Calculated properties

## SrAgCu, (112̄0) surface slab, t ≈ 11 Å, outermost Ag atoms replaced with Pd
HISS results
remark: doubtful
density of states within about 0.2 eV of the Fermi energy: 0.295 states/eV per atom

## Sr₂Pd(101) (space group I4/mcm, No. 140), film 12.7 angstroms in thickness
HSE12s results
density of states within about 0.2 eV of the Fermi energy: 0.533 states/eV per atom

## Ca2Pd3, (110) film, about 9 Å thick, with Sr for the outermost Ca
r2SCAN results
density of states within about 0.2 eV of the Fermi energy: 0.389 states/eV per atom

## TiMnSb(001) (space group P4/nmm, No. 129), film 12.1 angstroms in thickness
PBEsol results
density of states within about 0.2 eV of the Fermi energy: 0.553 states/eV per atom

## PdNi(112̄0) (space group P3m1, No. 156), film 5.3 angstroms in thickness
PBEsol results
density of states within about 0.2 eV of the Fermi energy: 1.703 states/eV per atom
spin polarization ratio near the Fermi energy: -71.09 %
largest local magnetic moment (spin contribution): 0.921 μ_B

## Ti₃In₂(0001) (space group R3̄m, No. 166), film 4.9 angstroms in thickness
HSE06 results
density of states within about 0.2 eV of the Fermi energy: 0.553 states/eV per atom
spin polarization ratio near the Fermi energy: 58.39 %
largest local magnetic moment (spin contribution): 1.381 μ_B

## Mn₃Ga₂Al(100) (space group Cmmm, No. 65), film 7.6 angstroms in thickness
HSE06 results
remark: doubtful
density of states within about 0.2 eV of the Fermi energy: 0.306 states/eV per atom
spin polarization ratio near the Fermi energy: -32.77 %

## PtCu₂(001) (space group I4₁/amd, No. 141), film 22.3 angstroms in thickness
r2SCAN results
density of states within about 0.2 eV of the Fermi energy: 0.458 states/eV per atom

## MgZr₆Bi₂(101̄0) (space group P6̄2m, No. 189), film 13.5 angstroms in thickness
LDA results
density of states within about 0.2 eV of the Fermi energy: 1.005 states/eV per atom

## ScTeSe (space group Cmcm), (010) surface, 14.5 Å film
r2SCAN results
density of states within about 0.2 eV of the Fermi energy: 0.823 states/eV per atom

## HfTi₂C₂N (space group I4mm, No. 107)
optB88-vdW results
density of states within about 0.2 eV of the Fermi energy: 0.261 states/eV per atom

## LaAuAl(100) (space group Imm2, No. 44), film 9.2 angstroms in thickness
PBEsol results
density of states within about 0.2 eV of the Fermi energy: 0.872 states/eV per atom

## TiBi₂(010) (space group Fddd, No. 70), film 5.1 angstroms in thickness
r2SCAN results
density of states within about 0.2 eV of the Fermi energy: 0.725 states/eV per atom

## Pt₃Ag₇, (110) surface slab, approximately 9 Å thick, {111} in cubic notation, with gold replacing the outermost silver
BEEF-vdW results
density of states within about 0.2 eV of the Fermi energy: 0.563 states/eV per atom

## Fe8Pt (space group I4/mmm), (100) surface, 8.6 Å film
r2SCAN results
density of states within about 0.2 eV of the Fermi energy: 0.683 states/eV per atom
spin polarization ratio near the Fermi energy: -62.06 %
largest local magnetic moment (spin contribution): 3.122 μ_B

## AgBrCl (space group P2₁/m, No. 11)
r²SCAN+D3(BJ) results
density of states within about 0.2 eV of the Fermi energy: 0.731 states/eV per atom

## Ta₅Sb₄(001) (space group I4/m, No. 87), film 3.5 angstroms in thickness
HISS results
density of states within about 0.2 eV of the Fermi energy: 0.716 states/eV per atom

## hexagonal C40 titanium disilicide(0001), film 6.5 angstroms in thickness
TM results
density of states within about 0.2 eV of the Fermi energy: 0.789 states/eV per atom

## Cd₂OTe (space group I4̄2d, No. 122)
PBEsol results
density of states within about 0.2 eV of the Fermi energy: 0.136 states/eV per atom

## HfV₂Ga₄(101) (space group I4/mmm, No. 139), film 16.0 angstroms in thickness
HSE06 results
density of states within about 0.2 eV of the Fermi energy: 0.343 states/eV per atom

## rutile-type iridium dioxide(101), film 5.2 angstroms in thickness
HSE06 results
density of states within about 0.2 eV of the Fermi energy: 0.315 states/eV per atom

## PtPd4Bi (space group C2/m), (010) surface, 8.5 Å film
r2SCAN results
density of states within about 0.2 eV of the Fermi energy: 0.838 states/eV per atom

## WPd₄Au (space group Pmmm, No. 47)
PBEsol results
density of states within about 0.2 eV of the Fermi energy: 0.559 states/eV per atom
Voigt–Reuss–Hill shear modulus: 85.40 GPa
Hill-averaged Young's modulus: 227.3 GPa
Poisson's ratio ν_H in the Hill approximation: 0.331
longitudinal wave velocity of the polycrystalline aggregate: 4.761 km/s
aggregate shear-wave velocity V_S: 2.393 km/s

## MoRuIrO6 (space group P3m1), (11-20) surface, 6.9 Å film
r²SCAN+rVV10 results
remark: doubtful
density of states within about 0.2 eV of the Fermi energy: 0.107 states/eV per atom
spin polarization ratio near the Fermi energy: 88.86 %
largest local magnetic moment (spin contribution): 1.204 μ_B